{"compound": "Zr4GeSi", "space_group": "I422", "method": "SG4", "atomic volume [Å³ per atom]": 19.2}
{"compound": "SnCuSb", "space_group": "Pmn21", "method": "r2SCAN", "ρ_calc [g/cm^3]": 7.402, "mean nearest-neighbour distance [angstrom]": 2.593, "lattice constant a [angstrom]": 4.019, "length of lattice vector b [angstrom]": 5.151, "c [angstrom]": 6.588, "Cu-site bond length averaged over the 6 nearest neighbours [angstrom]": 2.638}
{"compound": "Ru2VTiN2", "space_group": "Imm2", "method": "PBEsol", "lowest zone-center optical phonon frequency (negative if imaginary) [1/cm]": 29.34}
{"compound": "GaRuV", "space_group": "I4mm", "method": "PBEsol", "formation energy [eV/atom]": -0.36}
{"compound": "AlFeCr2", "space_group": "Pmmm", "system": "(001) in-plane biaxial strain of -2.4%", "method": "PBEsol", "density of electronic states g(E) within roughly 0.2 eV on either side of the Fermi level [states/eV per atom]": 0.984, "Fermi velocity averaged over the Fermi surface [10⁵ m/s]": 2.551, "maximum site-projected spin moment [μB]": 0.000, "strain energy [meV atom⁻¹]": 14.84, "direction-averaged in-plane stress σip (positive for tension) [GPa]": -8.147}
{"compound": "PdPtAuTa", "space_group": "I-4m2", "method": "PBEsol", "bulk modulus B0 [GPa]": 249}
{"compound": "MgO2", "space_group": "Pa-3", "system": "-3% biaxial strain in the (001) plane", "method": "r2SCAN", "remark": "without LO-TO splitting", "highest optical phonon frequency at Γ [1/cm]": 932}
{"compound": "TiZr2GeO8", "space_group": "Imm2", "method": "HSE06", "theoretical minimum direct band gap [eV]": 3.813}
{"compound": "CsI2", "space_group": "C2/m", "system": "+2% biaxial strain in the (100) plane, other dimensions held", "method": "LDA", "theoretical minimum direct band gap [eV]": 1.595}
{"compound": "WHfSe3Te", "space_group": "P3m1", "method": "M06-SX", "theoretical band gap [eV]": 0.00}
{"compound": "BiInO3 (bismuth indate)", "space_group": "Pna21", "system": "+1.5% biaxial strain parallel to (010), zero out-of-plane strain", "method": "HSE06+BSE", "n at 589 nm including e–h interaction": 2.537}
{"compound": "Cs2TlPO4", "space_group": "Imm2", "method": "evGW@r²SCAN", "theoretical band gap [eV]": 6.28}